First-principles data

Calculations on a N–Sc defect pair (N$_{\mathrm{O}}$–Sc$_{\mathrm{Hf}}$) in ordered Hf$_{0.5}$Zr$_{0.5}$O$_2$ in Pc (polar orthorhombic phase, Hf and Zr in alternate (001) planes, charge +1, spin 1/2, on the O site with 2 Hf and 1 Zr at a mean 2.11 Å, about C1 symmetry, nucleus: O with 1 N at 1.39 Å, 1 Hf at 2.20 Å, 1 Sc at 2.27 Å and 1 Zr at 2.44 Å, 1.39 Å from the atom with the most spin) with r²SCAN on HSE06 geometries yield a quadrupole coupling eQVzz/h of ¹⁷O of -11.2 MHz and a net spin on the atom (in its Voronoi cell) of 0.129 electrons.
With r²SCAN on HSE06 geometries, we obtain for a substitutional Ge impurity at the La site (Ge$_{\mathrm{La}}$) in hexagonal lanthanum oxide in P$\bar{3}$m1 (charge -2, spin 1/2, about C1 symmetry, nucleus: O with 3 La at 2.24 to 2.33 Å, 2.66 Å from the atom with the most spin) (remark: this charge is never the stable one) a quadrupole coupling eQVzz/h of ¹⁷O of -1.37 MHz and a net spin on the atom (in its Voronoi cell) of 0.049 electrons.
With r²SCAN on HSE06 geometries, we obtain for a F–Zr defect pair (F$_{\mathrm{O}}$–Zr$_{\mathrm{Al}}$) in α-alumina (charge +1, spin 1/2, about C1 symmetry, nucleus: O with 4 Al at 1.89 to 2.02 Å, 3.04 Å from the atom with the most spin) a quadrupole coupling eQVzz/h of ¹⁷O of 2.42 MHz and a net spin on the atom (in its Voronoi cell) of 0.013 electrons.
Calculations on interstitial Ir in monoclinic HfO2 in P21/c (charge +2, spin 1/2, about Ci symmetry, nucleus: O with 4 Hf at 2.19 to 2.28 Å, 2.64 Å from the atom with the most spin, mean of 2 alike) with DD-PBE0 on HSE06 geometries (remark: the sign means little, as η is near 1) yield a quadrupole coupling eQVzz/h of ¹⁷O of -1.70 MHz.
Calculations on La on Hf's site next to interstitial H in HfSiO4 in I41/amd (charge +2, spin 1, about C1 symmetry, nucleus: O with 1 Si at 1.64 Å and 1 Hf at 2.07 Å, 6.67 Å from the atom with the most spin) with r²SCAN on HSE06 geometries (remark: the defect's images may have set the spin's place) yield a quadrupole coupling eQVzz/h of ¹⁷O of -7.41 MHz and a net spin on the atom (in its Voronoi cell) of 0.480 electrons.
Calculations on a N–N defect pair (N$_{\mathrm{O}}$–N$_{\mathrm{O}}$) in zircon-type ZrSiO$_4$ (charge -1, spin 1/2, about C1 symmetry, nucleus: O with 1 Si at 1.63 Å and 2 Zr at 2.13 to 2.26 Å, 2.81 Å from the atom with the most spin) with HSE06 (remark: this charge is never the stable one; the sign means little, as η is near 1) yield a quadrupole coupling eQVzz/h of ¹⁷O of -2.67 MHz and a field-gradient asymmetry η of 0.95.
With r²SCAN on HSE06 geometries, we obtain for a substitutional Cd impurity at the Si site (Cd$_{\mathrm{Si}}$) in alpha-quartz silica (charge +1, spin 3/2, about C1 symmetry, nucleus: O with 1 Si at 1.59 Å and 1 Cd at 2.02 Å, 2.58 Å from the atom with the most spin) (remark: a lower, rearranged state exists) a quadrupole coupling eQVzz/h of ¹⁷O of 3.12 MHz and a net spin on the atom (in its Voronoi cell) of 0.125 electrons.
With PBEsol on HSE06 geometries, we obtain for a substitutional W impurity at the Ti site (W$_{\mathrm{Ti}}$) in rutile (titanium dioxide) (charge 0, spin 1, about Cs symmetry, nucleus: O with 2 Ti at 1.95 to 2.00 Å and 1 W at 1.99 Å, 4.6 Å from the atom with the most spin, mean of 2 alike) (remark: the sign means little, as η is near 1) a quadrupole coupling eQVzz/h of ¹⁷O of 1.50 MHz.
Calculations on a F–vacancy defect pair (F$_{\mathrm{O}}$–Va$_{\mathrm{Mg}}$) in magnesium oxide (charge 0, spin 1/2, about C4v symmetry, nucleus: O with 5 Mg at 2.01 to 2.06 Å, 3.06 Å from the atom with the most spin, mean of 4 alike) with r²SCAN on HSE06 geometries (remark: HSE06, which gave the structure, may spread the hole too far) yield a quadrupole coupling eQVzz/h of ¹⁷O of 0.95 MHz and a net spin on the atom (in its Voronoi cell) of 0.042 electrons.
With r²SCAN on HSE06 geometries, we obtain for a substitutional Ir impurity at the Zr site (Ir$_{\mathrm{Zr}}$) in monoclinic zirconia in P2$_1$/c (charge -2, spin 1/2, about C1 symmetry, nucleus: O with 1 Ir at 1.93 Å and 2 Zr at 2.03 to 2.14 Å, 1.93 Å from the atom with the most spin) (remark: this charge is never the stable one) a quadrupole coupling eQVzz/h of ¹⁷O of -3.21 MHz and a net spin on the atom (in its Voronoi cell) of 0.105 electrons.
Calculations on a Cu–Sn defect pair (Cu$_{\mathrm{Zn}}$–Sn$_{\mathrm{Zn}}$) in zinc oxide (charge +2, spin 1/2, about C1 symmetry, nucleus: O with 1 Sn at 1.95 Å, 2 Zn at 2.04 Å and 1 Cu at 2.30 Å, 2.3 Å from the atom with the most spin) with r²SCAN on HSE06 geometries yield a quadrupole coupling eQVzz/h of ¹⁷O of -4.36 MHz and a net spin on the atom (in its Voronoi cell) of 0.000 electrons.
Calculations on a substitutional Mn impurity at the Sn site (Mn$_{\mathrm{Sn}}$) in rutile tin dioxide in P4$_2$/mnm (charge 0, spin 3/2, about D2h symmetry, nucleus: O with 1 Mn at 1.94 Å and 2 Sn at 2.08 to 2.09 Å, 1.94 Å from the atom with the most spin, mean of 4 alike) with r²SCAN on HSE06 geometries yield a quadrupole coupling eQVzz/h of ¹⁷O of 6.78 MHz and a net spin on the atom (in its Voronoi cell) of 0.011 electrons.